First-principles data

P in the Σ = 5 (310) symmetric tilt boundary of fcc Rh, tilt axis [001], interstitial impurity, 4.38 impurity atoms per nm²; r2SCAN meta-GGA (remark: the solute changed the boundary's structure); shortest phosphorus-rhodium distance 2.23 Å; QTAIM (Bader) atomic charge of the P solute 0.12 e; GB expansion along the plane normal, referenced to the clean GB 0.38 Å
gas-phase reaction B(SMe)3 → B(SMe)2 + SMe; a collision-limit estimate on CCSD(T)//PBE0-D3(BJ) (remark: not checked against measurements); log10 of the upper limit to the high-pressure-limit rate constant (s⁻¹) at 200 °C -25.3; log10 of the upper limit to the high-pressure-limit rate constant (s⁻¹) at 300 °C -17.4; log10 of the upper limit to the high-pressure-limit rate constant (s⁻¹) at 400 °C -11.9
amorphous indium zinc oxide with an atomic In:Zn ratio of 1:1, O atom (bonded to 4 In at 2.08 to 2.29 Å), melt-quench model no. 3, without defects; r2SCAN with semicore states (remark: such values missed their lab check; a learned potential made the glass); ¹⁷O quadrupolar coupling constant C_Q 1.76 MHz
a rearranged form of amorphous Ta2O5 with OH, after adsorbing 1.6 HF per nm², 1.27 nm² cell; r2SCAN+rVV10 (remark: one patch of a glass that a learned potential made); ⟨q_Bader⟩ before modification, surface O sites taking up 1 added H -1.20 e; mean atoms-in-molecules (AIM) Bader charge after the modification for surface O having 1 added H in its coordination shell -1.24 e; initial mean bond distance to back-bonded Ta neighbors, intact bonds, for surface O that takes up 1 added H 1.948 Å; average length of the unbroken O–Ta back bonds after surface modification, for surface O atoms with 1 added H attached 2.100 Å